Computed values

hexagonal delafossite YCuO2 was studied in DFT (r2SCAN), where its average on-site force constant of Y equals 218 N/m, its average on-site force constant of Cu equals 183 N/m and its average on-site force constant of O equals 201 N/m.